DFT results

With GGA-PBEsol, we obtain for LaPt₂As (I-42d) a lowest optical phonon at the zone centre (negative if imaginary) of -27.73 cm⁻¹. Calculations on AgCu₇ (Fm-3m) with GGA-PBEsol yield a lowest optical phonon at the zone centre (negative if imaginary) of 94.65 cm⁻¹. Calculations on Ca₂Au₄GaGe₃ (P-4m2) with MACE-MPA-0 (machine-learned potential) yield a lowest optical phonon at the zone centre (negative if imaginary) of 29.62 cm⁻¹. With GAM, we obtain for ordered Ga₀.₂₅Al₀.₇₅P (Pmm2) ((100)-plane biaxial strain: -1.5%) a lowest optical phonon at the zone centre (negative if imaginary) of 99.48 cm⁻¹, a mean electronic relative permittivity of 7.767 and a long-wavelength refractive index (mean over directions) of 2.787. With r²SCAN, we obtain for TiPt₂Al (P4/mmm) ((001)-plane biaxial strain: -1%) a lowest optical phonon at the zone centre (negative if imaginary) of 79.74 cm⁻¹. Calculations on Li₆AsBi (P-6m2) with r²SCAN yield a lowest optical phonon at the zone centre (negative if imaginary) of 61.45 cm⁻¹. Calculations on SrNiYTaO₆ (F-43m) with SevenNet-0 (machine-learned potential) yield a lowest optical phonon at the zone centre (negative if imaginary) of -279.4 cm⁻¹. Calculations on W3Co2Cu3 (P-62m) with MACE-MPA-0 (machine-learned potential) yield a lowest optical phonon at the zone centre (negative if imaginary) of 74.84 cm⁻¹. Calculations on C₃₆H₂₂Br₃N₁₀ (P-1) with r2SCAN+D3(BJ) yield a lowest optical phonon at the zone centre (negative if imaginary) of 29.03 cm⁻¹. Calculations on Co₂Pd₈Ga (C2/m) with PET-OMat-S (machine-learned potential) yield a lowest optical phonon at the zone centre (negative if imaginary) of 75.75 cm⁻¹. Calculations on Co3In2B2 (Cmmm) with r²SCAN (remark: doubtful) yield a lowest optical phonon at the zone centre (negative if imaginary) of 48.22 cm⁻¹. With PET-OMat-S (machine-learned potential), we obtain for Nb₃Mo₂Cu (P4/mmm) a lowest optical phonon at the zone centre (negative if imaginary) of 77.34 cm⁻¹. Calculations on CsCrTe₂ (R3m) with GGA-PBEsol yield a lowest optical phonon at the zone centre (negative if imaginary) of 56.15 cm⁻¹. Calculations on C₁₆H₆Cl₂N₄ (P2₁/c) with HSE06+D3(BJ) yield a lowest optical phonon at the zone centre (negative if imaginary) of 16.12 cm⁻¹. With SevenNet-l3i5 (machine-learned potential), we obtain for Ag₃TeS₃F (R3m) a lowest optical phonon at the zone centre (negative if imaginary) of 29.16 cm⁻¹. Calculations on TiRuAs (P-62m) with PET-OMat-S (machine-learned potential) yield a lowest optical phonon at the zone centre (negative if imaginary) of -31.80 cm⁻¹. Calculations on Zn2AgGaSe4 (Amm2) with MACE-MPA-0 (machine-learned potential) yield a lowest optical phonon at the zone centre (negative if imaginary) of 22.87 cm⁻¹. With PET-OMat-S (machine-learned potential), we obtain for Co₄Pd₄PtCu₄ (I4/m) a lowest optical phonon at the zone centre (negative if imaginary) of 86.75 cm⁻¹. With PET-OMat-S (machine-learned potential), we obtain for TaPd₂Cu (I4/mmm) a lowest optical phonon at the zone centre (negative if imaginary) of 136.6 cm⁻¹. With MACE-MPA-0 (machine-learned potential), we obtain for barium indate (Ba₂In₂O₅) (C2/m) a lowest optical phonon at the zone centre (negative if imaginary) of 79.03 cm⁻¹. With r2SCAN+D3(BJ), we obtain for C4H10N2O4 (P212121) (at 4 GPa) a lowest optical phonon at the zone centre (negative if imaginary) of 52.49 cm⁻¹. Calculations on Y₃NbO₇ (Cmcm) with r²SCAN yield a lowest optical phonon at the zone centre (negative if imaginary) of -94.90 cm⁻¹, a mean electronic relative permittivity of 4.520 and a long-wavelength refractive index (mean over directions) of 2.126. Calculations on NbTiN (P4/nmm) with GGA-PBEsol yield a lowest optical phonon at the zone centre (negative if imaginary) of 136.5 cm⁻¹. With GGA-PBEsol, we obtain for CoFeAs (F-43m) a lowest optical phonon at the zone centre (negative if imaginary) of 239.3 cm⁻¹.